Simulation summary

orthorhombic Y3ScS6 (Pnnm, orthorhombic) by r2SCAN -> calculated smallest direct gap 0.89 eV